Task: estimate the DFT (PBE) result for orthorhombic rubidium hexafluoroantimonate (#63).
Answer: computed minimum direct energy gap 5.38 eV